Computed values

formula; space group; system; method; result
Ta4FeCo; I422; +1.5% [110]/[001] shear strain; SevenNet-0 (machine-learned potential); "energy relative to the unstrained structure 0.490 meV atom⁻¹; shear stress component 0.670 GPa"
Ga4Al3PAs6; R3m; uniaxial strain ε = +3% along [0001]; SevenNet-0 (machine-learned potential); "energy relative to the unstrained structure 5.913 meV atom⁻¹; uniaxial stress (tension positive) 2.747 GPa"